Calculated properties

Compound	Symmetry	Case	Method	Mean electron mass [electron masses]
CsNaZnS2	C2/c, #15	uniaxial strain ε = +1.5% along [100]	hybrid DFT (HSE06)	0.27